Calculated properties

| Crystal | Symmetry | Functional | Optical reflectivity R at 450 nm [%] | Optical reflectivity R at 550 nm [%] | Optical reflectivity R at 633 nm [%] | Optical reflectivity R at 650 nm [%] |
|---|---|---|---|---|---|---|
| Ca$_{8}$Ag$_{2}$Bi | C2/m, #12 | r²SCAN | 47 | 54 | 63 | 64 |
| AgAu6Ga | Amm2 | r²SCAN | 56 | 73 | 80 | 81 |
| LaCoC$_{2}$ | P4$_{1}$, #76 | r²SCAN | 43 | 43 | 50 | 50 |
| La3SbSe2 | P-3m1 | r2SCAN+rVV10 | 26 | 24 | 25 | 24 |
| Y$_{2}$Ir$_{2}$Zn$_{15}$ | R$\bar{3}$m, #166 | r²SCAN | 55 | 61 | 65 | 66 |
| Sr2PbGe2 | Cmmm | r²SCAN | 42 | 39 | 38 | 38 |
| Mg$_{7}$Ag$_{2}$ | P$\bar{3}$m1, #164 | r²SCAN | 86 | 84 | 84 | 84 |
| Sr$_{3}$Au$_{3}$Zn$_{8}$ | Immm, #71 | r²SCAN | 63 | 63 | 68 | 68 |
| Pd2CuAu6 | C2/m | r²SCAN | 54 | 62 | 67 | 67 |
| MgHf$_{5}$Ir$_{6}$ | Immm, #71 | r²SCAN | 44 | 45 | 54 | 56 |
| Sc4Ru3Al | P4/mmm | r²SCAN | 44 | 48 | 49 | 50 |
| Rh$_{2}$AuSi | P4/mmm, #123 | r²SCAN | 55 | 58 | 57 | 56 |
| Pt$_{2}$RhTe$_{6}$ | C2/m, #12 | r2SCAN+rVV10 | 47 | 48 | 47 | 47 |
| Ca$_{2}$RuGaN | P4/mmm, #123 | r²SCAN | 67 | 68 | 65 | 65 |
| Rh$_{2}$CuZn$_{3}$ | Cmmm, #65 | r²SCAN | 52 | 55 | 57 | 57 |
| Cr2Pt8P | P4/mmm | r²SCAN | 64 | 60 | 63 | 63 |